According to HSE06 hybrid DFT, the Ni-Mo compound NiMo5 (space group Cmmm, #65) (remark: without LO-TO splitting) has a top optical phonon of 252 cm⁻¹.